Computed values

With OFR2, we obtain for Ba5As3 (P63/mcm, hexagonal) (+4.5% (0001) biaxial strain) a DOS within ~0.4 eV of E_F of 0.493 states/eV per atom. Calculations on CaIrRhO6 (P-31m, trigonal) with SOGGA yield a DOS within ~0.4 eV of E_F of 0.736 states/eV per atom, a spin polarization near the Fermi level of 7.50 % and a maximum site-projected spin moment of 0.614 μ_B. With DFT-PBEsol, we obtain for FeNiCo16 (C2/m) a DOS within ~0.4 eV of E_F of 1.124 states/eV per atom, a spin polarization near the Fermi level of -57.16 % and a maximum site-projected spin moment of 2.544 μ_B. With rev-vdW-DF2, we obtain for Ge3Bi2Te6 (R3m, rhombohedral) (uniaxial [11-20] strain of +1.5%, laterally clamped) a DOS within ~0.4 eV of E_F of 0.219 states/eV per atom.